DFT results

Calculations on tellurium at the bromine position in a sheet of Ca$_{2}$CuO$_{2}$Br$_{2}$ (1/8 substitution) with DFT-PBEsol (remark: doubtful) yield a DOS within ~0.4 eV of E$_{F}$ of 0.241 states/eV per atom.
Calculations on a neutral gallium vacancy defect (site 1 of 3) in ordered Ga$_{1.5}$Al$_{0.5}$O$_{3}$ [R3, No. 146] (40-site supercell, all Δμ = 0 relative to the elemental phases) with PET-OMat-S (machine-learned potential) yield a defect formation energy of 8.4 eV.
With MACE-MPA-0 (machine-learned potential), we obtain for neutral interstitial phosphorus in skutterudite-type NiP$_{3}$ (32-atom supercell, Ni-rich conditions) a defect formation energy of 2.0 eV.
Calculations on a (11$\bar{2}$0) slab of ordered Mg$_{0.5}$Cd$_{0.5}$Se [P3m1, No. 156] (t$_{film}$ = 4.3 Å) with PBE+D3 (remark: doubtful: it includes the strain energy of another functional's geometry) yield a surface formation energy of 0.4 J/m².
Calculations on Hf$_{2}$Ta$_{2}$NbCN$_{4}$ [Cm, No. 8] with PET-OMat-S (machine-learned potential) yield a G$_{H}$ of 116.7 GPa, a Young's modulus (Voigt–Reuss–Hill average) of 305.7 GPa, a highest Γ-point phonon frequency of the simulation cell of 661.9 cm⁻¹, a Poisson's ratio (Voigt–Reuss–Hill average) of 0.310, a longitudinal sound speed in the polycrystalline material of 5.745 km s⁻¹ and a S-wave velocity of the polycrystalline material of 3.015 km s⁻¹.
With DFT-PBEsol, we obtain for WV3O8 [Pmm2] a formation energy per atom of -2.2 eV/atom.
With DFT-PBE, we obtain for a neutral tantalum antisite on the tungsten site in Ta-Nb-W-Al compound TaNb$_{2}$W$_{4}$Al [P4/mmm, No. 123] (supercell size: 32 atoms) a DOS within ~0.4 eV of E$_{F}$ of 0.867 states/eV per atom.
With DFT-PBE, we obtain for the (11-20) surface of ZnSiN2 [P3m1] (13.8 Å film) a VBM depth below vacuum of 5.0 eV.
Calculations on phosphorus at the tellurium position (next to 3 In) in ordered In$_{0.5}$Ga$_{0.5}$Se$_{0.5}$Te$_{0.5}$ [P3m1, No. 156] (25% P doping) with PBE+D3(BJ) yield a lattice parameter along the a axis of 4.018 Å, a lattice parameter c of 16.38 Å, an avg. dopant–NN distance (3 neighbors) of 2.507 Å and a ΔV/V (per-atom volumes) of -3.692 %.
With SCAN, we obtain for ordered Hf$_{0.5}$Zr$_{0.5}$GeO$_{4}$ [I$\bar{4}$m2, No. 119] a computed E$_{g}$ of 4.8 eV.
Calculations on a (11$\bar{2}$0) slab of Mn-Fe compound MnFe$_{3}$ [P$\bar{6}$m2, No. 187] (t$_{film}$ = 6.1 Å) with MEAM (force field) yield a surface formation energy of 2.2 J/m².
Calculations on Mg$_{3}$Zn$_{2}$CdS$_{3}$Se$_{3}$ [P31m, No. 157] with r²SCAN+D3(BJ)-ATM yield a S-wave velocity of the polycrystalline material of 2.353 km s⁻¹ and an elastic Debye temperature θ$_{D}$ of 275.1 K.
Calculations on a (100) slab of ordered Sc$_{0.8}$Al$_{0.2}$N [C2/m, No. 12] (t$_{film}$ = 18.0 Å) with DFT-PBEsol yield an average distance from each atom to its closest neighbor of 2.101 Å, a slab thickness between the outermost nuclei of 16.67 Å and a min. internuclear distance of 1.873 Å.
Calculations on a (100) slab of KC (potassium carbide) [Immm, No. 71] (t$_{film}$ = 9.3 Å) with HSE03 yield a computed E$_{g}$ of 3.6 eV.
Calculations on a (010) slab of TaWSi$_{4}$ (tantalum tungsten silicide) [Cmmm, No. 65] (t$_{film}$ = 8.0 Å) with DFT-PBE (remark: doubtful: it includes the strain energy of another functional's geometry) yield a surface formation energy of 2.2 J/m².
Calculations on molybdenum at the tantalum position (site 2 of 2) in ordered Ta$_{0.75}$Nb$_{0.25}$C [Cmmm, No. 65] (1/12 substitution) with DFT-PBEsol yield an energy of substitution of 1.5 eV.
With DFT-PBE, we obtain for Ti$_{2}$HfCN$_{2}$ [I4/mmm, No. 139] a DOS within ~0.4 eV of E$_{F}$ of 0.369 states/eV per atom.
With DFT (LDA), we obtain for a sheet of ordered TiSnS$_{3.5}$Se$_{0.5}$ [Cm, No. 8] (1 ML) a DOS within ~0.2 eV of E$_{F}$ of 0.170 states/eV per atom.
Calculations on Cd3Zn2S5 [Cm] with HSE06@PBE yield a computed E$_{g}$ of 2.4 eV.
Calculations on ordered Li$_{9}$Si$_{2.5}$Ge$_{1.5}$ [P3m1, No. 156] with DFT-PBE yield a DOS within ~0.4 eV of E$_{F}$ of 0.202 states/eV per atom and an enthalpy of mixing ΔH$_{mix}$ from the P63/mmc end members Li$_{9}$Ge$_{4}$ and Li$_{9}$Si$_{4}$ of 3.235 meV per atom.
With SevenNet-l3i5 (machine-learned potential), we obtain for a (110) slab of ordered Ba$_{0.75}$Sr$_{0.25}$ [Fm$\bar{3}$m, No. 225] (t$_{film}$ = 13.7 Å) a surface formation energy of 0.1 J/m².
With LAK, we obtain for silicon at the bismuth position in In$_{2}$GaP$_{2}$Bi [P3m1, No. 156] (1/4 substitution) a DOS within ~0.4 eV of E$_{F}$ of 0.099 states/eV per atom.
With DFT-PBE, we obtain for a (010) slab of InGaAlAs$_{3}$ (indium gallium aluminum arsenide) [Imm2, No. 44] (t$_{film}$ = 4.2 Å) an average distance from each atom to its closest neighbor of 2.466 Å, a slab thickness between the outermost nuclei of 3.160 Å and a min. internuclear distance of 2.420 Å.
With DFT-HSE06, we obtain for GeSiN2O [P21] a computed E$_{g}$ of 5.2 eV.